| Crystal | Space group | System | Method | Result |
|---|---|---|---|---|
| H₂Ca₂O₃ | P3̄m1 | +0.8% [112̄0] uniaxial strain | r2SCAN+rVV10 | mean transverse strain ε_trans -0.169 % |
| CaFeNiSi2 | I-4m2 | -3% biaxial strain in the (001) plane, other dimensions held | r2SCAN-L | calculated band gap Eg 0.0 eV |
| MgSn₅Se₆ | C2/m | under +1.8% shear between [100] and [010] | PBEsol | calculated band gap Eg 0.0 eV |
| Co₆BGa₂ | P6̄2m | nonmagnetic calculation | MS-B86bl | mean density of states in a window of roughly ±0.2 eV centred on EF 1.645 states/eV per atom |
| K₂FeSe₂ | Ibam | - | HLE16 | net magnetic moment μ 0.8 Bohr magnetons per atom |
| C10H2I2O2S2 | P21/c | - | rVV10 | lowest optical-branch frequency at the BZ center (negative for an imaginary mode) 11.95 cm^-1 |
| SnGe4C | Cm | -1.5% uniaxial strain along [001], other dimensions held | HSE06 | calculated band gap Eg 0.0 eV |
| Au2AlGaO4 | R-3m | on the lattice of Ag2AlGaO4 | PBEsol | compression modulus 188 GPa |